Calculated properties

SiH2I2 adsorbed on a bare GaAs(110) slab, coverage 0.74 per nm², intact | r²SCAN+rVV10 (remark: at best metastable, as a reacted form is lower in r2SCAN+rVV10) | d_min(I_ads-Ga_surf): 3.14 Å | largest change in I-Si bond length on adsorption: 0.024 Å | largest change in Si-H bond length on adsorption: -0.002 Å